Calculated properties

Crystal	Case	Functional	Bader charge of the reacting Ti atom at the transition state [e]	Bader charge of the reacting Ru atom at the transition state [e]	Bader charge of the reacting C atom at the transition state [e]
clean TiN(100)	reaction RuCpEt(CO)2 → Ru(C5H5)Et(CO)* + CO* (RuCpEt(CO)2 = dicarbonyl(cyclopentadienyl)(ethyl)ruthenium) at a full inhibitor layer of acetic acid (bound by AcOH → C2H3O2* + ½ H2; 5.6 per nm²), less one molecule per cell,, in-plane cell area 1.78 nm²	r2SCAN+rVV10	1.83	0.82	0.90